First-principles data

Q: What does optB86b-vdW give for a bilayer of GaSe-type Ga2SSe (Se-Ga-Ga-S from the bottom) on SnS2 midway between AbC AbbA and AbC BccB stacking (sites lettered from the bottom, anions in capitals, strained to a common lattice) (remark: not checked against measurements; sensitive to the choice of valence shells)?
A: The energy relative to AbC AbbA stacking is 16.95 meV per unit cell and the van der Waals gap (distance between facing atomic planes) is 3.218 Å.

Task: estimate the r2SCAN+rVV10 result for a bilayer of GaSe-type GaInS2 (S-Ga-In-S from the bottom) on SnSe2 with its upper layer shifted 5/6 of the cell's long diagonal from AbC CaaC stacking (sites lettered bottom to top, anions in capitals, strained to a common lattice, AbC AbbA at 1/3) (remark: not checked against measurements).
Answer: energy relative to AbC AbbA stacking 47.86 meV per unit cell, van der Waals gap (distance between facing atomic planes) 3.549 Å and ΔV (top vacuum − bottom vacuum) -307.8 mV

Task: estimate the r2SCAN+rVV10 result for a bilayer of GaSe-type GaInSe2 (Se-In-Ga-Se from the bottom) on ZrSe2 with its upper layer shifted 1/6 of the cell's long diagonal from AbC CaaC stacking (sites lettered bottom to top, anions in capitals, strained to a common lattice, AbC AbbA at 1/3) (remark: not checked against measurements).
Answer: energy relative to AbC AbbA stacking 47.82 meV per unit cell, van der Waals gap (distance between facing atomic planes) 3.489 Å and ΔV (top vacuum − bottom vacuum) 357.7 mV

Q: What does rev-vdW-DF2 give for a parallel bilayer of GaSe-type AlSe on SnS2 midway between AbC AbbA and AbC BccB stacking (stacking notation starts at the bottom, capitals mark anions, common in-plane lattice imposed on the layers) (remark: not checked against measurements; sensitive to the choice of valence shells)?
A: The energy relative to AbC AbbA stacking is 17.76 meV per unit cell and the van der Waals gap (distance between facing atomic planes) is 3.211 Å.

Q: What does LDA give for a bilayer of GaSe-type Ga2SSe (Se-Ga-Ga-S from the bottom) on PtSe2 in AbC BccB stacking (stacking notation starts at the bottom, capitals mark anions, common in-plane lattice imposed on the layers) (remark: not checked against measurements)?
A: The energy relative to AbC AbbA stacking is 1.67 meV per unit cell, the van der Waals gap (distance between facing atomic planes) is 3.035 Å, the ΔV (top vacuum − bottom vacuum) is -79.3 mV, the interlayer shear mode of rigid layers is 14.3 cm⁻¹ and the layer-breathing phonon frequency with the layers treated as rigid is 28.1 cm⁻¹.

Task: estimate the HSE06-D3(BJ) on r2SCAN+rVV10 geometries result for a bilayer of GaSe-type Ga2SeTe (Se-Ga-Ga-Te from the bottom) on SnSe2 midway between AbC AbbA and AbC BccB stacking (stacking notation starts at the bottom, capitals mark anions, common in-plane lattice imposed on the layers) (remark: not checked against measurements; sensitive to the layer spacing, which this method didn't relax).
Answer: energy relative to AbC AbbA stacking 33.24 meV per unit cell

Q: What does rev-vdW-DF2 give for a bilayer of GaSe-type Ga2SeTe (Se-Ga-Ga-Te from the bottom) on ZrSe2 in AbC BccB stacking (stacking notation starts at the bottom, capitals mark anions, common in-plane lattice imposed on the layers) (remark: not checked against measurements; rough, as the gap is nearly or fully closed; sensitive to the choice of valence shells)?
A: The energy relative to AbC AbbA stacking is 24.70 meV per unit cell and the van der Waals gap (distance between facing atomic planes) is 3.190 Å.

Q: What does optB86b-vdW give for a bilayer of GaSe-type GaInSe2 (Se-In-Ga-Se from the bottom) on SnSe2 in AbC CaaC stacking (stacking notation starts at the bottom, capitals mark anions, common in-plane lattice imposed on the layers) (remark: not checked against measurements; sensitive to the choice of valence shells)?
A: The energy relative to AbC AbbA stacking is 88.58 meV per unit cell and the van der Waals gap (distance between facing atomic planes) is 3.754 Å.